Simulation summary

With r2SCAN with HSE06 band edges, we obtain for a vacancy on the silver sublattice in AgIrS₂O₈ (C2/m, no. 12) (in the growth environment that most promotes this defect) (remark: further charges may be stable) a defect formation energy E^f for a mid-gap Fermi level of -0.72 eV.